{"compound": "ZrAuZn4", "space_group": "P6/mmm", "system": "(10-10) surface, ending in 2 Zn over ZrAu", "method": "r²SCAN", "change in distance of the outermost Zn atoms from the slab midplane on relaxation [Å]": -0.02}
{"compound": "monoclinic niobium sulfide (Nb2S3)", "space_group": "P21/m", "system": "(1 0 -1) face, S termination above S and S", "method": "r²SCAN", "change in distance of the outermost S atoms from the slab midplane on relaxation [Å]": -0.07}
{"compound": "glaserite-type K3HoV2O8", "system": "(0001) face, half a layer of K termination above O", "method": "r²SCAN", "change in distance of the outermost K atoms from the slab midplane on relaxation [Å]": -0.23}
{"compound": "monoclinic zirconium titanium nitride (ZrTi4N)", "space_group": "C2/c", "system": "(0 0 1) face, half a layer of Zr termination above Ti", "method": "r²SCAN", "change in distance of the outermost Zr atoms from the slab midplane on relaxation [Å]": -0.21}
{"compound": "rhombohedral BiSiTe3", "space_group": "R-3", "system": "(10-17) face, Te termination above Te (out of SiTe), Si (out of SiTe), BiTe and Te", "method": "r²SCAN+rVV10", "change in distance of the outermost Te atoms from the slab midplane on relaxation [Å]": -0.05}
{"compound": "petedunnite (CaZnSi2O6)", "space_group": "C2/c", "system": "(0 1 0) face, half a layer of O termination above Ca", "method": "r²SCAN", "change in distance of the outermost O atoms from the slab midplane on relaxation [Å]": -0.01}
{"compound": "AgInSe2", "space_group": "R-3m", "system": "(0001) surface, ending in half a plane of In over Se", "method": "r²SCAN", "change in distance of the outermost In atoms from the slab midplane on relaxation [Å]": -1.95}
{"compound": "orthorhombic gallium iridium sulfide (GaIrS)", "space_group": "Pmn21", "system": "(1 1 0) face, GaS termination above Ir", "method": "r²SCAN", "change in distance of the outermost S atoms from the slab midplane on relaxation [Å]": 0.19, "change in distance of the outermost Ga atoms from the slab midplane on relaxation [Å]": -0.27}
{"compound": "monoclinic intermetallic Sr2Mg3Cu2", "space_group": "C2/m", "system": "(0 1 0) face, Sr2Mg3Cu2 termination above Sr2Mg3Cu2", "method": "r²SCAN", "change in distance of the outermost Sr atoms from the slab midplane on relaxation [Å]": 0.16, "change in distance of the outermost Cu atoms from the slab midplane on relaxation [Å]": -0.34}
{"compound": "monoclinic terbium oxyhydroxide", "system": "(0 0 1) face, O termination above H", "method": "r²SCAN", "change in distance of the outermost O atoms from the slab midplane on relaxation [Å]": 0.02}
{"compound": "KCuZrSe3", "space_group": "Cmcm", "system": "(011) surface, ending in Cu over 2 Se", "method": "r²SCAN", "change in distance of the outermost Cu atoms from the slab midplane on relaxation [Å]": -0.28}
{"compound": "monoclinic titanium tantalum carbide (Ti5TaC4)", "space_group": "C2/m", "system": "(1 0 0) face, Ti2C termination above TiTaC2", "method": "r²SCAN", "change in distance of the outermost Ti atoms from the slab midplane on relaxation [Å]": -0.06, "change in distance of the outermost C atoms from the slab midplane on relaxation [Å]": 0.05}
{"compound": "cubic potassium hexafluoromanganate(IV) (K2MnF6)", "space_group": "Fm-3m", "system": "(1 1 1) face, K termination above 3 F", "method": "r²SCAN+U", "change in distance of the outermost K atoms from the slab midplane on relaxation [Å]": -0.14}
{"compound": "C13H13AgN4O3S", "space_group": "P-1", "system": "(-111) surface, ending in H (out of C2H) over O (out of OH), half a plane of C2H2, H (out of OH), 2 C (out of C2H) and H", "method": "r²SCAN+rVV10", "change in distance of the outermost H atoms from the slab midplane on relaxation [Å]": 0.10}
{"compound": "tetragonal intermetallic ZrCr2", "space_group": "I41/amd", "system": "(0 0 1) face, half a layer of Cr termination above Zr", "method": "r²SCAN", "change in distance of the outermost Cr atoms from the slab midplane on relaxation [Å]": -0.12}
{"compound": "orthorhombic lutetium bismuth oxide (LuBiO3)", "space_group": "Pnma", "system": "(1 0 0) face, 2 O termination above BiO, 2 Lu, BiO, 2 O, 2 O and BiO", "method": "r²SCAN", "change in distance of the outermost O atoms from the slab midplane on relaxation [Å]": -0.23}